MoCo2Al (P4/mmm), (110) surface, 3.8 Å film / HISS / density of states within about 0.2 eV of the Fermi energy 0.533 states/eV per atom
Zr3RhGa5 (P-62m), (10-10) surface, 22.9 Å film / r²SCAN+SOC / density of states within about 0.2 eV of the Fermi energy 0.333 states/eV per atom
Ta₂WMoC₄ (#156), (112̄0) surface, 7.4 Å thick / SG4 / density of states within about 0.2 eV of the Fermi energy 0.557 states/eV per atom
TaRuRhGa (#119), (100) surface, 4.1 Å thick / AM05 / density of states within about 0.2 eV of the Fermi energy 0.835 states/eV per atom
MgZr3Rh4 (R-3m), (11-20) surface, 4.6 Å film / HSE06 / density of states within about 0.2 eV of the Fermi energy 0.565 states/eV per atom
V₄Cr₂Mn₃ (#164), (101̄0) surface, 13.9 Å thick / HSE06 / density of states within about 0.2 eV of the Fermi energy 0.452 states/eV per atom
IrNi3CuAl5 (P4mm), (110) surface, 6.2 Å film / HISS / density of states within about 0.2 eV of the Fermi energy 0.333 states/eV per atom
RhPt₃ (#139), (100) surface, 5.8 Å thick / HSE12s (remark: doubtful) / density of states within about 0.2 eV of the Fermi energy 1.050 states/eV per atom